DFT results

Crystal, Space group, Method, Lattice constant a [Å], Unit cell dimension c [Å], Crystallographic density D_x [g cm⁻³], Mean nearest-neighbor separation [Å], Shortest W nearest-neighbour distance [Å], Longest center-to-vertex distance in the W coordination polyhedron [Å]
ordered W₀.₅Mo₀.₅S₂, P-6m2, PBE+D3(BJ), 3.151, 12.10, 6.516, 2.403, 2.407, 2.407